Computed values

DFT (r2SCAN) run on TlPb3Se3S (space group Pm-3m) finished: heat of formation = -0.57 eV/atom